Calculated properties

At the CCSD(T)//PBE0-D3(BJ) level, the gas-phase reaction AlH2Ph → AlH2 + Ph (remark: not checked against measurements) shows a BDE at 298 K of 390.0 kJ/mol.
According to r²SCAN-D4//PBE0-D3(BJ), the gas-phase reaction Li(OtBu) → Li + OtBu (remark: not checked against measurements) has a BDE at 298 K of 357.6 kJ/mol.
According to CCSD(T)//PBE0-D3(BJ), the gas-phase reaction GaEt3(OMe2) → GaEt3 + Me2O has a BDE at 298 K of 55.4 kJ/mol.
According to PBE0-D3(BJ), the gas-phase reaction Si(NHEt)(NMe2)3 → Si(NMe2)3 + NHEt (remark: not checked against measurements) has a BDE at 298 K of 416.5 kJ/mol and a ΔrS(298 K, 1 bar) of 213 J/(mol K).